First-principles data

formula  case  method  remark  electron work function [eV]
MoSnS4  sheet  HSE03  doubtful: this k-mesh is coarse for a metal  6.0
TiVS4  sheet  DFT (LDA)  -  5.8
VOCl  sheet  DFT-PBEsol  -  5.2
Nb2S3Se  two-dimensional crystal  DFT-PBEsol  doubtful  5.9
HfS6TaZr  two-dimensional crystal, under an in-plane biaxial strain of +0.75%  DFT-PBE  -  5.2
S2Se2SnTi  two-dimensional crystal, same cell size and shape as HfSnS2Se2  DFT-PBE  -  6.1
SnTi2TeS2Se3  sheet  DFT-PBE  doubtful  5.5
CdO  two-dimensional crystal, under an in-plane biaxial strain of +1.2%  DFT (LDA)  -  4.6
C  two-dimensional crystal, uniaxial strain of -1% in the sheet plane, transverse to the shortest primitive vector  DFT-PBE  doubtful  4.2
AsFe2I  two-dimensional crystal  DFT-PBE  doubtful  5.2
MoReSe4  two-dimensional crystal, uniaxial strain of -0.8% in the sheet plane, transverse to the shortest primitive vector  DFT-PBE  -  4.3
Hf2SSe2Te  two-dimensional crystal  DFT-PBE  doubtful  4.9
Ge2P2Te  two-dimensional crystal, under an in-plane biaxial strain of -1.2%  DFT (LDA)  -  5.1
MoS4V  two-dimensional crystal  DFT-PBEsol  -  5.9
S4WZr  two-dimensional crystal, same cell size and shape as WMoS4  DFT-PBEsol  -  5.9
FeI2  two-dimensional crystal, uniaxial strain of +2% parallel to the shortest primitive vector  DFT (LDA)  -  5.1
S2Se2SnZr  two-dimensional crystal  LAK  -  6.1
SSeV  two-dimensional crystal  DFT-r2SCAN  doubtful  5.3
NbSe8Ta3  two-dimensional crystal  DFT (LDA)  -  5.1
Ga2SeTe2  two-dimensional crystal  DFT-PBEsol  -  5.1
LuTaS2Se2  sheet, on the lattice of InTaS2Se2  DFT-PBE  -  5.7
Hf2S6V  two-dimensional crystal  DFT-PBE  -  5.9
Nb4SSe4Te3  two-dimensional crystal, uniaxial strain of +3.2% parallel to the shortest primitive vector, no Poisson relaxation  DFT-PBEsol  doubtful  4.9
NbS2  two-dimensional crystal  DFT-PBE  -  6.0